Computed values

At the HSE06 level, substitutional Li on the Mg site in Rb4Mg3H10 (#64) (site 4a: 0 0 0) shows a transition level above valence band (+1/-1) of 2.16 eV and a transition level below conduction band (+1/-1) of 2.31 eV.
At the HSE06 level, a Te-on-Cd antisite in HgCdTe2 (#156) (remark: further charges may be stable) shows a transition level above valence band (+2/+1) of 0.08 eV, a transition level below conduction band (+2/+1) of 0.53 eV, a transition level above valence band (+1/0) of 0.20 eV and a transition level below conduction band (+1/0) of 0.41 eV.
At the r2SCAN level, a substitutional Bi atom neighboring a substitutional Pt atom in Si (remark: at or just beyond a band edge in HSE06) shows a transition level above valence band (+2/+1) of -0.07 eV.
According to HSE06, O vacancy in Pb4Zr3TiO12 (Pm) (site 1b at 0.11 0.5 0.43) (remark: further charges may be stable; The perfect crystal gains by a distortion that a defect or a carrier set off in another calculation, so it is probably unstable at 0 K, and these numbers are for the undistorted form) has a transition level above valence band (+2/0) of 3.07 eV and a transition level below conduction band (+2/0) of 0.87 eV.
According to r2SCAN with HSE06 band edges, As on Si's site in HP2-SiS2 (P21/c) (site 4e at 0.2 0.13 0.66) has a transition level above valence band (+1/0) of 1.69 eV, a transition level below conduction band (+1/0) of 2.17 eV, a transition level above valence band (0/-1) of 2.13 eV and a transition level below conduction band (0/-1) of 1.73 eV.
According to HSE06, substitutional N on the O site in monoclinic ZrO2 (#14) (on the 4e position, fractional coordinates 0.05, 0.76, 0.02) has a transition level above valence band (+3/+2) of 0.55 eV, a transition level below conduction band (+3/+2) of 4.65 eV, a transition level above valence band (+2/+1) of 1.38 eV, a transition level below conduction band (+2/+1) of 3.83 eV, a transition level above valence band (+1/-1) of 1.63 eV and a transition level below conduction band (+1/-1) of 3.57 eV.
At the HSE06 level, substitutional Ge on the As site in K3Ag3As2 (#166) shows a transition level above valence band (+1/0) of 0.13 eV, a transition level below conduction band (+1/0) of 1.51 eV, a transition level above valence band (0/-1) of 0.78 eV and a transition level below conduction band (0/-1) of 0.86 eV.
At the r2SCAN with HSE06 band edges level, an interstitial H atom in SrSnO3 (#63) shows a transition level above valence band (+1/0) of 4.09 eV and a transition level below conduction band (+1/0) of 0.03 eV.
According to r2SCAN with HSE06 band edges, substitutional Al on the Sn site in Ti3Sn7O20 (#65) (on the 2c site with fractional coordinates (0.5, 0, 0.5)) (remark: further charges may be stable) has a transition level above valence band (0/-1) of 0.58 eV and a transition level below conduction band (0/-1) of 3.13 eV.
According to HSE06, a vacant Cd site in Mg3CdTe4 (#115) (remark: further charges may be stable) has a transition level above valence band (+2/0) of 0.66 eV, a transition level below conduction band (+2/0) of 2.11 eV, a transition level above valence band (0/-1) of 1.00 eV, a transition level below conduction band (0/-1) of 1.78 eV, a transition level above valence band (-1/-2) of 1.12 eV and a transition level below conduction band (-1/-2) of 1.65 eV.
According to r2SCAN with HSE06 band edges, substitutional N on the O site in NaErO2 (#15) (8f site at (0.23, 0.31, 0.71)) (remark: 4f levels left out) has a transition level above valence band (0/-1) of 2.49 eV and a transition level below conduction band (0/-1) of 3.38 eV.
At the r2SCAN level, N on O's site next to interstitial Li in monoclinic HfO2 (P21/c) shows a transition level above valence band (+3/+2) of 0.75 eV and a transition level above valence band (+2/0) of 0.62 eV.